Ge2H6O2S in Cmcm | rVV10 | conduction-band effective mass 0.78 m_0
ReLi2I6 in P-31m | PBEsol+SOC (remark: not the ground state) | magnetic moment per atom 0.31 μB/atom
Ga2Fe5Mn in I4/mmm | DFT (PBEsol) | heat of formation -0.05 eV/atom
C3H3IO2 in Cmce, at 0.5 GPa | r2SCAN+D3(BJ) | computed bandgap energy 2.80 eV
Mg3NiO4 in Cmmm | r2SCAN meta-GGA | B0 178 GPa
Zr3Mg5 in I4/mmm, under biaxial strain of -3% in the (001) plane | r2SCAN meta-GGA | cell volume per atom 21.6 Å3/atom
PbHgBa in P6_3/mmc | HSE06 hybrid DFT | computed bandgap energy 0.00 eV
OsBaGeO6 in P312, +3.6% shear, axes [1-100] and [11-20] | SCAN0 (remark: doubtful) | computed bandgap energy 2.61 eV
CdAuY4 in P4/mmm | r2SCAN meta-GGA | B0 55 GPa
Lu3Ca3As2PS3 in Cm | r2SCAN meta-GGA | harmonic mean of the directional hole effective masses 0.370 m_0
Re3NbS4Se4 in P-6m2 | rev-vdW-DF2 | DOS near EF (about ±0.4 eV) 0.736 states/eV per atom
double perovskite La2MgGeO6, under biaxial strain of -2% in the (0001) plane | mBJ (remark: doubtful) | harmonic mean of the directional hole effective masses 1.899 m_0